Simulation summary

PBEsol ΔSCF on HSE06 geometries run on Al₂O₃ on In₃GaZn₂O₈ (both amorphous), In atom (bonded to 5 O at 2.06 to 2.34 Å; 5.3 Å from the defect's centre; 7.0 Å into the amorphous In3GaZn2O8 from the other interface) at an O vacancy with added N (charge +4; spin moment 1 μB; 6.9 Å into the amorphous In3GaZn2O8 from the interface) in a stack (remark: atoms' shifts narrowly missed their lab check; one small model of the interface; includes a wider rearrangement of the stack; an unsure alignment; atoms move off their sites) finished: In 3d chemical shift due to initial-state effects, relative to the same atom in the defect-free system = 0.81 eV, ΔEB^final(In 3d), screening term only, vs. the same atom without the defect = -0.04 eV